With RPBE+D3, we obtain for InGaNAs (11-20) [P3m1] (3.7 Å thin film) an ionisation energy of 4.90 eV.

Calculations on Co₂AsI (11-20) [P-6m2] (5.4 Å thin film) with DFT (r2SCAN) yield an ionisation energy of 4.95 eV.

Calculations on the (010) surface of In3GaP4 [Cm] (6.1 Å film) with DFT (r2SCAN) yield an ionisation energy of 5.46 eV.

Calculations on an atomically thin sheet of PbHgTe₂ [P3m1] (1L nanosheet) with r2SCAN+D3(BJ) yield an ionisation energy of 5.43 eV.

Calculations on SnSi₃ (100) [C2/m] (13.2-Å-thick slab passivated with hydrogen) with LAK yield an ionisation energy of 4.87 eV.

With HSE06@PBE, we obtain for an atomically thin sheet of BiSbTe₃ [R3m] (2 ML) (remark: doubtful) an ionisation energy of 4.92 eV.

Calculations on Sc₃AlN₄ (11-20) [R-3m] (4.7 Å thin film) with DFT (r2SCAN) yield an ionisation energy of 3.50 eV.

Calculations on CdZnS₂ (11-20) [P3m1] (3.9 Å thin film) with DFT (r2SCAN) yield an ionisation energy of 6.51 eV.